First-principles data

At the r2SCAN meta-GGA level, TiV3In2 (Amm2) shows a bulk modulus B0 of 134 GPa.
According to r2SCAN meta-GGA, the (001) face of tetragonal WRu2 (I41/amd, No. 141) (17.6 Å film) has a work function Φ of 4.95 eV.
At the N12 level, a slab model of the (101) surface of Ca5Ag4Zn (about 7 Å thick ({510} on the underlying cubic axes), with Cu for the outermost Ag) shows a DOS near EF (about ±0.2 eV) of 0.645 states/eV per atom.
At the HSE06 hybrid DFT level, Ta substituting for Sc in Sc2BiSe (R-3m) (1 in 14) shows a substitution energy of 3.07 eV.
According to vdW-DF3-opt2, Ca3SnSe4 (Pm-3m) has a bulk modulus B0 of 53 GPa.
According to r2SCAN meta-GGA, the (11-20) face of trigonal CoAg (P3m1, No. 156) (5.4 Å film) has a DOS near EF (about ±0.2 eV) of 0.565 states/eV per atom, a spin polarization near the Fermi level of -35.98 % and a maximum spin magnetic moment on a single atom of 2.124 Bohr magnetons.
At the mBEEF level, C15 PuPt2 shows a DOS near EF (about ±0.4 eV) of 2.186 states/eV per atom, a spin polarization near the Fermi level of 78.04 % and a maximum spin magnetic moment on a single atom of 5.404 Bohr magnetons.
At the MGGAC level, triclinic MnHgC4N4S4 (P1, No. 1) shows a maximum spin magnetic moment on a single atom of 4.442 Bohr magnetons.
According to WC, C on the N site (C(N)) in rhombohedral CaHfN2 (R-3m, No. 166) (1 in 14) has a calculated largest gap near EF of 0.226 eV and a calculated gap between the highest occupied and lowest unoccupied levels of 0.000 eV.
At the GGA-PBEsol level, the (001) surface of RuRh2 (I4/mmm) (22.7 Å film) shows a surface formation energy of 2.72 J m-2.
According to r2SCAN meta-GGA, NbIrPb (F-43m) has a V/N of 20.7 Å³ per atom.
According to rVV10, a neutral Mo-on-S antisite defect (Mo(S)) (site 6 of 7) in trigonal TiMo3S7Te (P3m1, No. 156) (36-atom cell) has a DOS near EF (about ±0.4 eV) of 0.376 states/eV per atom, a spin polarization near the Fermi level of 33.77 %, a net spin magnetization integrated over the cell of 3.882 Bohr magnetons and a maximum spin magnetic moment on a single atom of 1.646 Bohr magnetons.